Simulation summary

Within DFT-LDA, ZrSnS2TeSe in Pm, monoclinic ((1+1) SL) is found to have a theoretical VBM–CBM gap of 0.00 eV.

HfFeIrAl in F-43m, cubic was studied in LAK, where its theoretical VBM–CBM gap equals 0.83 eV.